the gas-phase dissociation Si(SiCl3)Cl⁻ → SiCl⁻ + SiCl3 | ωB97M-V//ωB97X-D3(BJ) (remark: not checked against measurements) | ΔE of dissociation at 0 K 3.74 eV
aluminium nitride in P63mc, 1/6⟨20-23⟩ partial dislocation, b = 1/6⟨2-203⟩, line direction ⟨11-20⟩, stacking fault on (0001), lowest-energy core structure found, dislocation dipole array with core separation 16 Å | HSE06 on r2SCAN geometries (remark: not checked against measurements) | total energy per unit length of dislocation line, E_core + Eel + ESF, Al/N core average 2.481 eV/Å
otherwise clean Si(001)-2×1, strained by −1.5% in its plane, reaction H* + H* → H2(g) (recombinative desorption) at neighbouring atoms of two dimers in one row (Si-H and Si-H), 2.29 nm² cell | transition-state theory on RPBE//r2SCAN+rVV10 (remark: r2SCAN+rVV10 missed its lab check on barriers; a state with two lone dangling bonds may have a lower, spin-polarized form) | log10 of the rate constant in s⁻¹ at 400 °C 0.8 | log10 of the rate constant in s⁻¹ at 600 °C 3.7 | log10 of the rate constant in s⁻¹ at 800 °C 5.5 | log10 of the rate constant in s⁻¹ at 1000 °C 6.8
hydroxylated monoclinic HfO2(-111), with 2.3 terminal OH and 2.3 bridging OH per nm², band of the W-O stretch of O bonded to W (mixed with the bend of OH bonded to two Hf; one mode per cell) at the reacting site after the step O-H* + WF6 → O-WF5* + HF, 1.3 nm² cell | rev-vdW-DF2 (remark: such values missed their lab check in r2SCAN+rVV10; the product may have lower forms) | harmonic wavenumber 964 cm-1
gas-phase reaction Cu(hfac)(vtms) + NH3 → Cu(NH2)(vtms) + Hhfac, hfac: hexafluoroacetylacetonato, vtms: vinyltrimethylsilane | CCSD(T)//PBE0-D3(BJ) (remark: not checked against measurements) | 298 K reaction enthalpy 151.9 kJ/mol
pristine Mo(110), ordered monolayer of the carboxylic acid C9H18O2 (R-COOH → RCOO* + ½ H2, R = octyl), areal density 3.58 nm⁻², 1-molecule supercell | r2SCAN+rVV10 on rev-vdW-DF2 geometries (remark: this kind of calculation missed its lab check; such changes were mostly too negative; a carboxylate has bent over, and binds through its carbon too) | ΔΦ -1.00 eV
non-crystalline SiO2 with 4.1 surface OH per nm², reaction O-H* + O-Co(C5H5)* → (O)2Co* + CpH (later ligand exchange; following O-H* + CoCp2 → O-Co(C5H5)* + CpH; the grafted Co is bonded to one O and one OH of the surface), 1.45 nm² slab cell | ωB97M-V//r2SCAN+rVV10 (remark: not checked against measurements; one patch of a glass that a learned potential made) | net reaction energy to the desorbed, separated products 1.49 eV | ΔEr to the adsorbed product state, prior to desorption 0.37 eV | energy required to desorb the gaseous product 1.12 eV
aqueous-phase oxidation of SiH2(OH)-Ge(GeH3)3 (a cluster representing SiGe) at the Si-Ge bond by the HO2⁻ ion, reactants plus 3 explicit H2O, etchant conc. 1 M, multistep oxidative route | LC-ωPBE-D3(BJ)/SMD//B3LYP-D4 (remark: this method missed its lab check; the change with temperature is unreliable; ωB97M-V's barriers for Ge and SiGe are far above those from measured etch rates) | log10 of the pseudo-first-order Eyring rate constant per bond in s⁻¹ at 80 °C and 1 mol/L etchant 5.0